Simulation summary

At the SOGGA level, Sc₃Te₄(110) surface (No. 12) (thickness t = 3.9 Å) (remark: doubtful: it includes the strain energy of another functional's geometry) shows a surface energy of 0.60 J/m^2.
At the r2SCAN+rVV10 level, a neutral Au vacancy (VAu) in K₃AuSn₄ (No. 59) (32-atom supercell) (remark: doubtful) shows a net μ_spin per cell of 0.111 Bohr magnetons and a maximum site-projected spin moment of 0.045 Bohr magnetons.
According to EAM (force field), FePt₂Au (No. 123) (remark: doubtful: it relaxed to a cell whose proportions differ from the given one's by over 8%) has an incompressibility of 219 GPa.
At the PBEsol level, a B dopant on a Zn site in Be1 S2 Zn1 (No. 122) (1 in every 8 substituted) shows an energy of substitution of 3.41 eV.
According to r2SCAN, CuAu₁₁Si₂ (No. 71) (intermediate pair) has a density of states within about 0.4 eV of the Fermi energy of 0.296 states/eV per atom and a pair association energy (negative favors association) of -0.053 eV.
At the optPBE-vdW level, Ba₂Bi₂O₂Te₃(010) surface (No. 12) (thickness t = 4.3 Å) (remark: doubtful: it includes the strain energy of another functional's geometry) shows a surface energy of 0.44 J/m^2.
According to PBEsol, RhPt(110) surface (No. 141) (thickness t = 6.8 Å) has a density of states within about 0.2 eV of the Fermi energy of 1.760 states/eV per atom.
At the r2SCAN level, the (11-20) surface of Rh3Zn2Sb (P-3m1) (8.7 Å film) shows a surface energy of 1.27 J/m^2.